Simulation summary

At the ωB97M-V/C-PCM//B3LYP-D4 level, the breaking of the Ga-P bond in a cluster model of GaP, Ga(OH)2(H2O)-PH2, on reaction with HF in the aqueous phase (no further explicit waters, etchant at 1 mol/L, a path on which the metal first binds the new group) (remark: this method missed its lab check; the change with temperature is unreliable; the metal has fewer neighbors than in many solids, so may react far more easily than its film; the metal may hold too few waters; ωB97M-V's barriers on metals are below measured ones) shows a log10 of the per-bond transition state theory rate in s⁻¹ at 80 °C in 1 M etchant of 0.6.

According to LC-ωPBE-D3(BJ)/SMD//B3LYP-D4, Si-O bond breaking by OH⁻(aq) in SiO2 modeled as a Si(OSiH3)3-OSiH3 cluster (plus 3 explicit H2O, etchant conc. 1 M, proceeding associatively) (remark: this method missed its lab check; the change with temperature is unreliable) has a log10 of the per-bond transition state theory rate in s⁻¹ at 80 °C in 1 M etchant of 1.7.

At the r²SCAN-D4/SMD//B3LYP-D4 level, the Si–O bond-breaking reaction of the SiO2 model cluster Si(OH)F2-OSiH3 with HF and AcOH in water (3 additional explicit water molecules, 1 M preassociated etchant, associative pathway) (remark: this method missed its lab check; the change with temperature is unreliable) shows a common logarithm of the transition-state theory (TST) rate per bond per second with 1 molar pre-associated etchant at 80 °C of 7.2.

At the ωB97M-V/C-PCM//B3LYP-D4 level, the aqueous cleavage of the Si-H bond of SiH2F-H by OH⁻ (3 further explicit waters, etchant at 1 mol/L, associative path) (remark: this method missed its lab check; the change with temperature is unreliable) shows a log10 of the per-bond transition state theory rate in s⁻¹ at 80 °C in 1 M etchant of 4.1.